First-principles data

ωB97X-D3(BJ) predicts that the gas-phase TS for protolytic formation of Ta(OH)4I from Ta(OH)3I2 and H2O with release of HI (step 2 of 2 on the singlet surface) has a tantalum–iodine distance for the bond that the reaction cleaves of 4.30 Å, a Mayer bond order for the tantalum–iodine bond that undergoes cleavage in the reaction of 0.04, a hydrogen–oxygen distance for the bond that the reaction cleaves of 1.35 Å, a Mayer bond order for the hydrogen–oxygen bond that undergoes cleavage in the reaction of 0.26, a tantalum–oxygen distance for the bond that the reaction forms of 2.03 Å and a Mayer bond order of the Ta–O bond formed in the reaction of 0.78.